{"formula": "monoclinic C12H9NOS2", "sg": "P2_1/c", "case": "at 2 GPa", "xc": "HSE06+D3", "computed E_g (direct) [eV]": 3.414, "directional harmonic mean hole mass ⟨1/m_h*⟩⁻¹ [m₀]": 1.493}
{"formula": "triclinic C8H12N4", "sg": "P-1", "case": "+1.2% uniaxial strain along [001]", "xc": "SCAN0", "computed E_g (direct) [eV]": 5.981}